Within r2SCAN+rVV10//rev-vdW-DF2, the elementary step Mo(C6H6)(CO)* → Mo(C6H6)* + CO* on Mo(110) at an O precoverage of 8.0 nm⁻² (A = 1.12 nm²) (remark: the same calculation in rev-vdW-DF2 missed its lab check on clean surfaces' barriers; the barrier may be too high, as the path starts above the reactants' lowest state; the layer rearranges into a higher form than its reference, and a lower one may exist) is found to have a reverse activation barrier from the separately adsorbed products of 0.62 eV. Within r2SCAN+rVV10//rev-vdW-DF2, Sc(CH3C(O)CHC(CH2)O)(acac)2 adsorbed on Al/Sc-terminated Al3Sc(111) (acac: acetylacetonate) (remark: the same calculation in rev-vdW-DF2 missed its lab check) is found to have a formation energy (against Sc(s), CH4(g), H2O(g) and H2(g)) of 9.06 eV. Within LAK ΔSCF on r2SCAN geometries, a Zn atom (neighbours O at 1.92, 1.97 and 2.00 Å; H at 1.75 Å; nearest metal In at 2.78 Å; 1.75 Å from the defect) at an O vacancy holding one H (charge +1; as H on metal; the missing O was bonded to 2 In and 2 Zn; nearest metals Zn at 2.0 Å, Zn at 2.1 Å, In at 2.1 Å, In at 2.4 Å and Zn at 3.4 Å) in amorphous In-Zn oxide (In:Zn = 1:2) (remark: not checked against measurements; a learned potential made the glass; without the cell's charged background, about 0.2 eV higher per unit of positive charge) is found to have a core-level Zn 2p binding-energy shift (relative to its element's mean in the defect-free film) of 0.49 eV. the gas-phase dissociation BCl2(NHMe) → BCl(NHMe) + Cl was studied in ωB97M-V//ωB97X-D3(BJ) (remark: not checked against measurements), where its bond dissociation energy at 0 K equals 5.28 eV. A C atom (in C4H12NO3Si; bonded to 2 H, O and N) of the adsorbed product of the step O-SiMe2(NMe2)* + O3 → O-SiMe2(NMeCH2-OOOH)* (earlier: SiMe2(NMe2)2 binds at O-H and loses NMe2 as HNMe2) on α-cristobalite SiO2(101) with 4.9 Q³ silanols/nm² (at a coverage of 0.61/nm²) was studied in PBEsol ΔSCF on r2SCAN+rVV10 geometries (remark: not checked against measurements; the product may have lower forms), where its core-level C 1s binding-energy shift (relative to C bonded to 3 H and N in gaseous SiMe2(NMe2)2) equals 2.27 eV. Within scalar-relativistic r2SCAN, an isolated pair of neutral Ni and In atoms (lowest electronic state found, relative to the separate atoms) (remark: not checked against measurements) is found to have an interaction energy (1.3 Å apart) of 38.36 eV, an interaction energy (1.4 Å apart) of 23.64 eV, an interaction energy (1.5 Å apart) of 14.22 eV, an interaction energy (1.6 Å apart) of 8.208 eV, an interaction energy (1.8 Å apart) of 1.911 eV and an interaction energy (2 Å apart) of -0.535 eV. Within CCSD(T)//ωB97X-D3(BJ), dissociative electron attachment to gas-phase CF3CH2CHF2 forming CHF2⁻ and CF3CH2 (parent molecule: 1,1,1,3,3-pentafluoropropane) (remark: not checked against measurements) is found to have a thermochemical threshold energy at 0 K of 3.36 eV. Au cluster with 2 atoms on Rh(111) (unreacted with the surface) was studied in DFT (PBEsol) (remark: the same calculation in r2SCAN+rVV10 missed its lab check), where its energy of the heaped or upright form less the flat-lying form equals 1.61 eV. Within r2SCAN+rVV10 on rev-vdW-DF2 geometries, an ordered monolayer of the amine C8H19N (R-NH2 → RNH2*, R = octyl) on adsorbate-free TiN(100) (3.2 × 10¹⁴ molecules/cm², 2 per cell) (remark: not checked against measurements) is found to have a reaction energy per molecule (from the uncoated surface and the gas, negative if favourable) of -1.61 eV and a work function of the uncoated surface of 2.79 eV. ZnMe2 adsorbed on fluorinated bixbyite In2O3(111), with 10.1 F per nm² (coverage 0.56 per nm², reacted: split into ZnCH3 (on F) and CH3 (on O), 1 Zn-C bond opened) was studied in rev-vdW-DF2//r2SCAN+rVV10 (remark: not checked against measurements; electrons probably enter the slab's conduction band, so it's sensitive to the cell and method; one of several forms of this termination; other products may be lower), where its reactive adsorption energy from the gas (negative if exothermic) equals -2.19 eV. Within r2SCAN meta-GGA, interstitial F in monoclinic HfO2 (space group P21/c) (net spin 1 μB at charge 0 and 0 μB at charge -1, in a metastable form at charge 0) (remark: such values missed their lab check) is found to have an effective phonon energy (charge 0, along the 0/-1 configuration coordinate) of 28 meV, a relaxation energy (charge -1, from the geometry of charge 0) of 1.50 eV, a Huang Rhys factor (charge -1, from the geometry of charge 0) of 41, an effective phonon energy (charge -1, along the 0/-1 configuration coordinate) of 32 meV and an emission width at 0 K (electron capture at charge 0) of 0.60 eV. Within r2SCAN meta-GGA, interstitial Fe in 4H-SiC (space group P63mc) (4H polytype, neutral, 2 unpaired electrons) is found to have a distance from Fe to C (the nearest C) of 1.90 Å, a distance from Fe to C (the 2nd nearest C) of 2.02 Å, a distance from Fe to C (the 3rd to 4th nearest C) of 2.03 Å, a distance from Fe to Si (the 2 nearest Si) of 2.24 Å, a distance from Fe to Si (the 3rd nearest Si) of 2.26 Å and a distance from Fe to Si (the 4th nearest Si) of 2.28 Å. gaseous SiH2(CO)⁻ (doublet, anion of: carbonyldihydridosilicon) was studied in ωB97X-D3(BJ), where its zero-point energy equals 0.563 eV, its lowest harmonic wavenumber equals 241 cm-1 and its highest harmonic wavenumber equals 2021 cm-1. SiBr2 adsorbed on the Si-terminated (10-11) surface of hexagonal MoSi2 was studied in rev-vdW-DF2 (remark: some starts fell apart, so it may be short-lived), where its shortest bond from adsorbate Si to surface Si equals 2.42 Å, its shortest bond from adsorbate Si to surface Mo equals 2.50 Å and its longest Br-Si bond length within the adsorbate equals 2.29 Å. Within B2GP-PLYP-D3(BJ)//ωB97X-D3(BJ), the gas-phase dissociative electron attachment e⁻ + InHBr → InBr⁻ + H (remark: not checked against measurements) is found to have a thermochemical threshold energy at 0 K of 0.16 eV. La2Ru3Ge5 (space group Ibam, #72) (structure optimized with r2SCAN, axes chosen so that b > a > c) was studied in HSE06 + Boltzmann transport with a constant mean free path (remark: not checked against measurements), where its transverse orbital magnetoresistance Δρ/ρ (averaged over three axes, with field times mean free path at 100 T nm) equals 7.3 %, its transverse orbital magnetoresistance Δρ/ρ (averaged over three axes, with field times mean free path at 1000 T nm) equals 160 %, its longitudinal orbital magnetoresistance Δρ/ρ (averaged over three axes, with field times mean free path at 100 T nm) equals 3.6 % and its longitudinal orbital magnetoresistance Δρ/ρ (averaged over three axes, with field times mean free path at 1000 T nm) equals 34 %. gaseous SnMe2Br2 (name: dibromodimethyltin) was studied in binary-encounter-Bethe (BEB) theory on Hartree-Fock orbitals with an ωB97M-V threshold (remark: not checked against measurements), where its total electron-impact ionization cross section at 100 eV equals 16.2 Å², its total electron-impact ionization cross section at 200 eV equals 12.2 Å², its total electron-impact ionization cross section at 500 eV equals 6.88 Å² and its total electron-impact ionization cross section at 1000 eV equals 4.10 Å². Within PBE0-D3(BJ)//ωB97X-D3(BJ), the gas-phase dissociative ionization e⁻ + AlMe(OiPr) → Al(OiPr)⁺ + CH3 + 2 e⁻ (remark: not checked against measurements) is found to have a thermochemical threshold energy at 0 K of 9.94 eV. Within PBEsol on HSE06 geometries, the oxygen-vacancy pair (ON–VSi) in sinoite (Si2N2O) (charge 0, spin 1/2, about C1 symmetry, nucleus: N with 1 N at 1.39 Å and 2 Si at 1.85 to 1.93 Å, with the most spin) is found to have an isotropic ¹⁴N hyperfine coupling a of 15.1 MHz, an axial ¹⁴N hyperfine coupling b (A∥ = a + 2b) of 25.1 MHz, a quadrupole coupling eQVzz/h of ¹⁴N of 3.83 MHz and a net spin on the atom (in its Voronoi cell) of 0.481 electrons. An O atom (bonded to 2 In, 1 Ga and 1 Zn; 3.61 Å from the defect) at interstitial H (charge -1; as a hydroxyl; nearest metals Ga at 2.4 Å, In at 2.6 Å, In at 2.6 Å, In at 2.6 Å and In at 2.9 Å) in In-Ga-Zn oxide (amorphous, 2:2:1 metal atomic ratio) was studied in HSE06 on r2SCAN geometries (remark: such values missed their lab check; a learned potential made the glass; it may ionize in a larger cell; metals trap two of the electrons, and in HSE06 such forms are almost never as stable as charge +1), where its quadrupole coupling C_Q of ¹⁷O equals -2.45 MHz. Within r2SCAN molecular dynamics, the recoil ejection of W from the surface of clean W(110) (0.85 nm² cell at 0 K, one run after an energy transfer of 11.18 eV knocks the outermost W outward along the normal, initially 10 W–W bonds to the surface) is found to have a rise of the W (at 159.03 fs) of 3.51 Å, a rise of the W (at 207.03 fs) of 4.03 Å and a rise of the W (at 261.03 fs) of 4.54 Å. The reaction Ru(EtCp)2 → C14H17Ru* + H* (by C-H scission; Ru(EtCp)2 = bis(ethylcyclopentadienyl)ruthenium) at a full inhibitor layer of butanethiol (bound by BuSH → C4H9S* + ½ H2; 5.7 per nm²), less one molecule per cell, on clean Ru(0001) (supercell area of 1.57 nm²) was studied in r2SCAN+rVV10 (remark: not checked against measurements), where its reaction energy (from the separated reactants to the adsorbed products) equals -0.14 eV. the gas-phase dissociation GeMe(SiH3)⁻ → Ge(SiH3)⁻ + CH3 was studied in ωB97M-V//ωB97X-D3(BJ) (remark: not checked against measurements), where its dissociation energy at 0 K equals 2.34 eV. W on Zr's site in HfZrO4 (space group Cmmm) was studied in r2SCAN meta-GGA, where its Bader charge of the W atom (defect charge +2) equals 3.21 e, its Bader charge of the W atom (defect charge +1) equals 2.85 e, its Bader charge of the W atom (defect charge 0) equals 2.49 e and its Bader charge of the W atom (defect charge -1) equals 2.09 e. Within HISS, fluorine incorporated in place of oxygen in a low-density amorphous InGaZnO4 network (mass density 5.24 g/cm³) (on O site, pre-defect bond distances to Ga/In/In = 1.82/2.15/2.19 Å, E_C − E_F = 0, w.r.t. ½F2 and ½O2) (remark: a learned potential made the glass; not checked against measurements; one site in one model) is found to have a formation energy (charge +1) of -0.57 eV. one V atom on a free-standing 1H-WS2 monolayer with a top-bottom S vacancy pair at the closest possible separation was studied in r2SCAN+rVV10 (remark: not checked against measurements), where its barrier to pass through the sheet from where it lands equals 3.28 eV. a short-circuited metal-insulator-metal stack (metal: Ir(111), insulator: wurtzite Al0.67Sc0.33N(0001)) (thickness 8 cation planes, cation-ordered alloy (zigzag chains of the less abundant cation), fcc-Ir strained in plane to the ferroelectric, atomically sharp interfaces, monodomain) was studied in r2SCAN+rVV10 (remark: this method missed its lab check; includes any change in the interface's bonding), where its change in the electron barrier on polarization switching (pointing away from the electrode minus toward it) equals -0.43 eV, its change in the electron barrier on polarization switching (pointing away from the electrode minus toward it, scaled to a thick film) equals -0.42 eV and its effective screening length equals -0.017 Å. A Ga atom (bonded to 5 O at 1.83 to 2.06 Å) in amorphous Ga2O3 (defect-free, quenched sample 3) was studied in LAK on r2SCAN geometries (remark: such values missed their lab check; a learned potential made the glass), where its quadrupole coupling C_Q of ⁷¹Ga equals -11.3 MHz. Within HSE06 on r2SCAN geometries, a Ga atom (bonded to 4 O; 3.69 Å from the defect) at an O vacancy (charge +2; the missing O was bonded to 2 In and 2 Zn; nearest metals In at 2.0 Å, In at 2.2 Å, Zn at 2.7 Å, Zn at 3.2 Å and Zn at 3.7 Å) in In-Ga-Zn oxide (amorphous, 1:3:2 metal atomic ratio) (remark: such values missed their lab check; a learned potential made the glass; the sign means little, as η is near 1) is found to have a quadrupole coupling C_Q of ⁷¹Ga of 9.2 MHz. The band of the antisymmetric deformation of GeH3 bonded to Ge (2 modes per cell) at the reacting site before the step GeH3* → GeH* + H2(g) (at the two atoms of one dimer (Ge-GeH3 and Ge-H)) on Si(001)-2×1 with all other surface sites capped by H (simulation cell of 2.4 nm²) was studied in DFT (PBEsol), where its harmonic wavenumber (intensity-weighted mean) equals 842 cm-1. Within r2SCAN meta-GGA, an H atom (of a hydroxyl; nearest O at 0.989 and 1.92 Å; its O has Ga at 1.95 Å (which has 4 O), In at 2.40 Å (6 O), In at 2.58 Å (6 O)) at interstitial H (charge -1; as a hydroxyl; nearest metals Ga at 2.4 Å, In at 2.8 Å, In at 3.0 Å, In at 3.1 Å and In at 3.1 Å) in In-Ga-Zn oxide (amorphous, 10:1:1 metal atomic ratio) (remark: such values missed their lab check, which had only other elements; a learned potential made the glass; metals trap two of the electrons, and in HSE06 such forms are almost never as stable as charge +1; includes a lasting rearrangement of the glass) is found to have a quadrupole coupling C_Q of ²H of 0.229 MHz and a field-gradient asymmetry η of 0.10. Within HSE06 hybrid DFT, the nitrogen-on-oxygen substitutional defect in amorphous indium-gallium-zinc oxide (In:Ga:Zn molar ratio of 2:1:2) (original O-site coordination: 1 Ga + 3 Zn at 1.90, 2.05, 2.05 and 2.05 Å, respectively) (remark: a learned potential made the glass; not checked against measurements, and a related check on crystals missed; a single hole may be bound too weakly; one site in one model) is found to have a transition level below conduction band (+1/0) of -0.43 eV, a transition level below conduction band (0/-1) of 0.61 eV, a transition level above valence band (+1/0) of 2.69 eV and a transition level above valence band (0/-1) of 1.65 eV.